1. zinc–rhodium neutral-atom pair in isolation, energetically lowest electronic state obtained: scalar-relativistic r2SCAN highest occupied one-electron energy level at an internuclear separation of 1.3 Å -4.05 eV, highest occupied one-electron energy level at an internuclear separation of 1.4 Å -4.43 eV, highest occupied one-electron energy level at an internuclear separation of 1.5 Å -4.52 eV, highest occupied one-electron energy level at an internuclear separation of 1.6 Å -4.19 eV, highest occupied one-electron energy level at an internuclear separation of 1.8 Å -4.14 eV, highest occupied one-electron energy level at an internuclear separation of 2 Å -4.12 eV
2. phosphorus–sulfur neutral-atom pair in isolation, energetically lowest electronic state obtained: scalar-relativistic r2SCAN highest occupied one-electron energy level at an internuclear separation of 1.5 Å -3.66 eV, highest occupied one-electron energy level at an internuclear separation of 1.6 Å -3.98 eV, highest occupied one-electron energy level at an internuclear separation of 1.8 Å -4.61 eV